Calculations on HfZr3O8 (space group P1) with PBE0@PBE yield a calculated E_gap of 6.4 eV.

Calculations on the (010) surface of BaSnS2 (space group P21/c) (18.0 Å film) with GGA-PBE (remark: doubtful: it includes the strain energy of another functional's geometry) yield a surface energy of 0.2 J m-2.

Calculations on V3MoCo4Si4 (space group P-43m) with PET-OMat-S (machine-learned potential) yield a VRH shear modulus G of 98.96 GPa, an aggregate Young's modulus Y (VRH) of 253.9 GPa, a maximum zone-centre phonon frequency ω_max of the modelled cell of 392.6 cm^-1 and a mixing energy relative to VCoSi and MoCoSi in the F-43m structure of -28.21 meV per atom.

With LDA+U, we obtain for zircon-type LuAsO4 (remark: doubtful) a harmonic mean of the directional hole effective masses of 3.372 m_e.